Q: What does r2SCAN molecular dynamics give for one impact of a neutral 15 eV He atom on bare (100) face of W (incidence: normal, impact parameters: 1.19 Å (first-layer W) and 1.11 Å (W, 1.5 Å deep), slab temperature: 0 K, depth origin: topmost host atom, positive downward) (remark: one trajectory, not a mean)?
A: The kinetic energy of the substrate at t = 16.6 fs is 0.21 eV, the kinetic energy of the substrate at t = 20.6 fs is 0.64 eV, the kinetic energy of the substrate at t = 23.9 fs is 0.92 eV, the kinetic energy of the substrate at t = 24.5 fs is 1.03 eV, the kinetic energy of the substrate at t = 33 fs is 1.26 eV and the kinetic energy of the substrate at t = 40.7 fs is 1.06 eV.

Task: estimate the r2SCAN molecular dynamics result for one impact of a neutral 6.8 eV Xe atom on bare (111) face of Pt (45° off-normal incidence, aimed along a line 1.69 Å from one top-layer Pt atom and 0.41 Å from another, substrate temperature 0 K, depths relative to the highest substrate atom, negative above it) (remark: one trajectory, not a mean).
Answer: kinetic energy of the substrate at t = 1.3 fs 0.00 eV, kinetic energy of the substrate at t = 24 fs 0.00 eV, kinetic energy of the substrate at t = 44.4 fs 0.00 eV, kinetic energy of the substrate at t = 64.8 fs 0.00 eV, kinetic energy of the substrate at t = 85.6 fs 0.02 eV and kinetic energy of the substrate at t = 104 fs 0.36 eV

Task: estimate the r2SCAN molecular dynamics result for one impact of a neutral 25 eV Ar atom on amorphous SiO2 surface with a free OH density of 1.4 nm⁻² (incident along the normal, aimed at a point 0.1 Å from the middle of the widest gap between the top atoms, on a line that passes 0.78 Å from O 3.4 Å below the top and 1.48 Å from Si 3.7 Å below the top, slab at 0 K, depths below the host's highest atom, negative above it) (remark: the total energy wasn't well conserved; one trajectory, not a mean; a learned potential made the glass).
Answer: kinetic energy of the substrate at t = 1.2 fs 0.00 eV, kinetic energy of the substrate at t = 7.1 fs 0.00 eV, kinetic energy of the substrate at t = 13 fs 0.01 eV, kinetic energy of the substrate at t = 19.1 fs 0.08 eV, kinetic energy of the substrate at t = 25.6 fs 1.97 eV and kinetic energy of the substrate at t = 27.1 fs 3.27 eV

Q: What does r2SCAN molecular dynamics give for one impact of a neutral 25 eV Ar atom on clean Si(100) (p(2×2), buckled dimers) (incident along the normal, on a line that passes 1.31 Å from Si 0.7 Å below the top and 0.90 Å from Si 1.4 Å below the top, slab at 0 K, depths below the host's highest atom, negative above it) (remark: one trajectory, not a mean)?
A: The kinetic energy of the substrate at t = 37.3 fs is 12.48 eV, the kinetic energy of the substrate at t = 63.4 fs is 11.66 eV, the kinetic energy of the substrate at t = 135 fs is 6.35 eV, the kinetic energy of the substrate at t = 219 fs is 8.57 eV, the kinetic energy of the substrate at t = 303 fs is 8.46 eV and the kinetic energy of the substrate at t = 351 fs is 6.43 eV.